Simulation summary

At the DFT (PBEsol) level, Cu2 Hf1 Sc3 (P4/mmm) (remark: without LO-TO splitting) shows a top zone-centre optical mode of 220 cm^-1. According to r²SCAN-L, Ca1 Cl1 Cs2 I3 (Immm) has a cell volume per atom of 45.6 Å³/atom. At the mBEEF level, Ga2 Sc1 Zn4 Zr1 (P-6m2) shows an electronic DOS in a window of about ±0.2 eV centered on the Fermi energy of 0.489 states/eV per atom. At the DFT (PBEsol) level, Mg3 S1 Se2 Te3 Zn3 (Pm) shows an E_form of -0.77 eV/atom. At the HISS level, Cr1 Pt5 (P4/mmm) shows a total magnetic moment per atom of 0.27 μB/atom. According to DFT (r2SCAN), As1 Ge1 Nb1 (P4/nmm) has a ρ(300 K) of 65.6 uOhm cm. According to hybrid DFT (HSE06), In3 Nb1 (Fmmm) has an electronic DOS in a window of about ±0.4 eV centered on the Fermi energy of 0.145 states/eV per atom. At the hybrid DFT (HSE06) level, Te3 Tl1 V1 (C222_1) (remark: without LO-TO splitting) shows a top zone-centre optical mode of 306 cm^-1. According to hybrid DFT (HSE06), As3 Ga4 P1 (Amm2) has an avg. distance from P to its 4 NNs of 2.399 angstrom. At the r²SCAN+SOC level, C1 Ge2 Si2 Sn3 (Amm2) shows an electronic DOS in a window of about ±0.4 eV centered on the Fermi energy of 0.234 states/eV per atom. At the DFT (r2SCAN) level, Nb1 P4 Ta2 W1 (P-6m2) shows a density ρ of 10.23 g/cc, an average nearest-neighbor distance ⟨dNN⟩ of 2.507 angstrom, a lattice parameter a of 3.301 angstrom, a unit-cell parameter c of 13.12 angstrom and an avg. NN distance at the Nb site (6 neighbors) of 2.535 angstrom. Experiment gives unstrained AgIn2 (C16, I4/mcm) a band gap of 0 eV (a metal, no gap). According to TASK, φ-AgIn2 (I4/mcm) (-3% biaxial strain in the (001) plane, other dimensions held) has a calculated energy gap of 0.00 eV. At the DD-r²SCANH level, As1 Be1 Cs2 P1 Rb2 (R3m) ((0001) biaxial strain, ε = +0.75%) shows a calculated energy gap of 2.10 eV. According to SOGGA11, C4 Mo1 Ta1 V2 (R3m) has a cell volume per atom of 10.1 Å³/atom. At the hybrid DFT (HSE06) level, Hg1 Mg1 Te3 Zn1 (Imm2) shows a cell volume per atom of 32.6 Å³/atom. At the vdW-DF-cx level, TiCl4 (I-42m) (remark: without LO-TO splitting) shows a top zone-centre optical mode of 484 cm^-1. At the hybrid DFT (HSE06) level, Ca2 Fe1 O3 (Immm) (remark: not the ground state) shows an avg. NN distance at the Fe site (6 neighbors) of 2.255 angstrom. According to PET-OMAD-S (machine-learned potential), GaAlAsSb (P3m1) (remark: without LO-TO splitting) has a top zone-centre optical mode of 319 cm^-1. At the DD-RSH-CAM level, SiI4 (I-42m) shows a calculated minimum direct band gap of 5.124 eV. At the DFT (LDA) level, FeNiSi8 (Cmmm) shows a calculated energy gap of 0.00 eV. According to HSE12s, Al1 O6 Ru1 Sr2 (Fm-3m) ((001) in-plane biaxial strain of +1.5%, no out-of-plane cell relaxation) (remark: not the ground state) has a total magnetic moment per atom of 0.30 μB/atom. At the DFT (PBEsol) level, Hg8S3SeTe4 (P3m1) shows a stiffness matrix element C44 of 10.60 GPa, a Poisson's ratio (Voigt–Reuss–Hill average) of 0.377, a polycrystalline longitudinal sound velocity of 2.847 km/s, a S-wave velocity of the polycrystalline material of 1.266 km/s and a θD from elastic constants of 136.4 K. According to DFT (PBEsol), Ga3 Ti2 Zn1 (R-3m) (remark: without LO-TO splitting) has a top zone-centre optical mode of 356 cm^-1. At the vdW-DF-C09 level, Cu1 Ti2 W1 (P4/mmm) shows an electronic DOS in a window of about ±0.2 eV centered on the Fermi energy of 0.968 states/eV per atom and an average Fermi velocity of 3.375 10⁵ m/s. At the DFT (PBEsol) level, B1 In3 P4 (Amm2) (remark: without LO-TO splitting) shows a top zone-centre optical mode of 594 cm^-1. At the optB86b-vdW level, Al8 As1 N7 (F-43m) (remark: doubtful: it includes the strain energy of another functional's geometry) shows an enthalpy of mixing ΔH_mix from the F-43m end members AlAs and AlN of 254.4 meV per atom. According to PET-OMat-S (machine-learned potential), As4 Ge1 Sn1 Zn2 (I-4) has a K0 of 54 GPa. According to PET-OMat-S (machine-learned potential), Sr2PdSe (R-3m) has a lowest optical-branch frequency at the BZ center (negative for an imaginary mode) of 77.44 cm^-1, an orientation-averaged phonon thermal conductivity at 300 K of 2.302 W/(m·K), a lattice thermal conductivity perpendicular to the c axis at 300 K of 2.110 W/(m·K), a lattice thermal conductivity κL along c at 300 K of 2.686 W/(m·K) and an isotopically pure lattice thermal conductivity κ_pure at 300 K, averaged over x, y and z of 2.333 W/(m·K). At the PET-OMAD-S (machine-learned potential) level, Sc2RuNi (Fm-3m) (remark: without LO-TO splitting) shows a top zone-centre optical mode of 272 cm^-1. According to PET-MAD-S 1.6 (machine-learned potential), As1 Bi1 Ca1 Mg2 (P3m1) has a stiffness matrix element C44 of 32.12 GPa, a Poisson's ratio (Voigt–Reuss–Hill average) of 0.232, a polycrystalline longitudinal sound velocity of 4.139 km/s, a S-wave velocity of the polycrystalline material of 2.444 km/s and a θD from elastic constants of 270.1 K. According to DFT (PBEsol), H4PbNCl3 (R3) has a static relative permittivity of 15.4. At the hybrid DFT (HSE06) level, Mo1 Nb1 Pd1 (P4/nmm) ((001) in-plane biaxial strain of +2%, no out-of-plane cell relaxation) shows an electronic DOS in a window of about ±0.2 eV centered on the Fermi energy of 0.505 states/eV per atom, a strain energy Es of 20.59 meV per atom and a mean in-plane stress σ∥ (positive = tensile) of 9.783 GPa.